{"formula": "orthorhombic Ta2O5", "sg": "No. 59", "xc": "r2SCAN meta-GGA", "conduction-band density-of-states effective mass [m0]": 0.96, "conduction band effective density of states Nc at 300 K [per cm³]": 2.3e+19, "energy separation to the next conduction band [eV]": 0.00, "hole effective mass [m0]": 2.4, "hole DOS effective mass [m0]": 4.9, "effective valence band density of states (300 K) [per cm³]": 2.7e+20}
{"formula": "tetragonal AgInSiS4", "sg": "No. 82", "xc": "r2SCAN meta-GGA", "conduction-band density-of-states effective mass [m0]": 0.29, "conduction band effective density of states Nc at 300 K [per cm³]": 3.9e+18, "energy separation to the next conduction band [eV]": 1.50, "hole effective mass [m0]": 1.3, "hole DOS effective mass [m0]": 2.5, "effective valence band density of states (300 K) [per cm³]": 1e+20}
{"formula": "rhombohedral LuYN2", "sg": "No. 166", "xc": "r2SCAN meta-GGA", "conduction-band density-of-states effective mass [m0]": 0.59, "conduction band effective density of states Nc at 300 K [per cm³]": 1.1e+19, "hole effective mass [m0]": 0.48, "hole DOS effective mass [m0]": 1.1, "effective valence band density of states (300 K) [per cm³]": 3.1e+19, "VB1–VB2 splitting [eV]": 0.00}
{"formula": "trigonal CsLiPuCl6", "sg": "No. 163", "xc": "r²SCAN+rVV10", "conduction-band density-of-states effective mass [m0]": 14, "conduction band effective density of states Nc at 300 K [per cm³]": 1.3e+21, "separation between the lowest conduction band and the next one of the same spin [eV]": 0.00, "exchange splitting between the conduction band minima of the two spin channels [eV]": 1.03, "hole effective mass [m0]": 8.5, "hole DOS effective mass [m0]": 5.3}
{"formula": "trigonal TlAgNpCl6", "sg": "No. 163", "xc": "r²SCAN+rVV10", "conduction-band density-of-states effective mass [m0]": 16, "conduction band effective density of states Nc at 300 K [per cm³]": 1.6e+21, "separation between the lowest conduction band and the next one of the same spin [eV]": 0.00, "exchange splitting between the conduction band minima of the two spin channels [eV]": 0.51, "hole effective mass [m0]": 2.9, "hole DOS effective mass [m0]": 2.3}
{"formula": "rhombohedral Ag2Zn(CO3)2", "sg": "No. 148", "xc": "r2SCAN meta-GGA", "conduction-band density-of-states effective mass [m0]": 0.68, "conduction band effective density of states Nc at 300 K [per cm³]": 1.4e+19, "energy separation to the next conduction band [eV]": 2.03, "hole effective mass [m0]": 6.1, "hole DOS effective mass [m0]": 11, "effective valence band density of states (300 K) [per cm³]": 9.7e+20}
{"formula": "triclinic KAg2(SeO3)2", "sg": "No. 2", "xc": "r2SCAN meta-GGA", "conduction-band density-of-states effective mass [m0]": 12, "conduction band effective density of states Nc at 300 K [per cm³]": 1e+21, "separation between the lowest conduction band and the next one of the same spin [eV]": 3.35, "hole effective mass [m0]": 2.6, "hole DOS effective mass [m0]": 5.7, "effective valence band density of states (300 K) [per cm³]": 3.4e+20}
{"formula": "tetragonal Rb2NiO2", "sg": "No. 139", "xc": "r²SCAN+U", "conduction-band density-of-states effective mass [m0]": 24, "conduction band effective density of states Nc at 300 K [per cm³]": 2.9e+21, "separation between the lowest conduction band and the next one of the same spin [eV]": 0.00, "hole effective mass [m0]": 4.5, "hole DOS effective mass [m0]": 12, "effective valence band density of states (300 K) [per cm³]": 1.1e+21}
{"formula": "SrCaMn(PO4)2", "sg": "P-1", "xc": "r²SCAN+U", "conduction-band density-of-states effective mass [m0]": 0.55, "conduction band effective density of states Nc at 300 K [per cm³]": 1e+19, "separation between the lowest conduction band and the next one of the same spin [eV]": 0.49, "hole DOS effective mass [m0]": 15, "effective valence band density of states (300 K) [per cm³]": 1.5e+21, "E(VB) − E(VB−1) in the spin channel of the valence-band maximum [eV]": 0.02}
{"formula": "trigonal Cs3PbHg2F9", "sg": "No. 164", "xc": "r2SCAN meta-GGA", "conduction-band density-of-states effective mass [m0]": 0.46, "conduction band effective density of states Nc at 300 K [per cm³]": 7.8e+18, "energy separation to the next conduction band [eV]": 2.52, "hole effective mass [m0]": 0.81, "hole DOS effective mass [m0]": 1.3, "effective valence band density of states (300 K) [per cm³]": 3.6e+19}
{"formula": "NaCeMo2O8", "sg": "I-4", "xc": "r²SCAN+U", "conduction-band density-of-states effective mass [m0]": 4.4, "conduction band effective density of states Nc at 300 K [per cm³]": 2.3e+20, "separation between the lowest conduction band and the next one of the same spin [eV]": 0.14, "exchange splitting between the conduction band minima of the two spin channels [eV]": 0.00, "hole DOS effective mass [m0]": 23, "effective valence band density of states (300 K) [per cm³]": 2.7e+21}
{"formula": "orthorhombic Cs2MnO4", "sg": "No. 62", "xc": "r²SCAN+U", "conduction-band density-of-states effective mass [m0]": 4.0, "conduction band effective density of states Nc at 300 K [per cm³]": 2e+20, "separation between the lowest conduction band and the next one of the same spin [eV]": 0.00, "exchange splitting between the conduction band minima of the two spin channels [eV]": 0.89, "hole effective mass [m0]": 9.0, "hole DOS effective mass [m0]": 7.6}
{"formula": "triclinic C15H18N2", "sg": "No. 2", "xc": "r²SCAN+rVV10", "conduction-band density-of-states effective mass [m0]": 5.3, "conduction band effective density of states Nc at 300 K [per cm³]": 3.1e+20, "energy separation to the next conduction band [eV]": 0.00, "hole effective mass [m0]": 5.1, "hole DOS effective mass [m0]": 7.1, "effective valence band density of states (300 K) [per cm³]": 4.7e+20}
{"formula": "rhombohedral RbLaIn2Cl6", "sg": "No. 146", "xc": "r²SCAN+rVV10", "conduction-band density-of-states effective mass [m0]": 15, "conduction band effective density of states Nc at 300 K [per cm³]": 1.5e+21, "energy separation to the next conduction band [eV]": 0.04, "hole effective mass [m0]": 4.2, "hole DOS effective mass [m0]": 4.4, "effective valence band density of states (300 K) [per cm³]": 2.3e+20}
{"formula": "tetragonal Ba5Fe3F19", "sg": "No. 87", "xc": "r²SCAN+U", "conduction-band density-of-states effective mass [m0]": 28, "conduction band effective density of states Nc at 300 K [per cm³]": 3.7e+21, "separation between the lowest conduction band and the next one of the same spin [eV]": 0.00, "hole effective mass [m0]": 28, "hole DOS effective mass [m0]": 23, "effective valence band density of states (300 K) [per cm³]": 2.8e+21}
{"formula": "trigonal RbAgZrBr6", "sg": "No. 163", "xc": "r²SCAN+rVV10", "conduction-band density-of-states effective mass [m0]": 2.7, "conduction band effective density of states Nc at 300 K [per cm³]": 1.1e+20, "energy separation to the next conduction band [eV]": 0.00, "hole effective mass [m0]": 9.8, "hole DOS effective mass [m0]": 16, "effective valence band density of states (300 K) [per cm³]": 1.6e+21}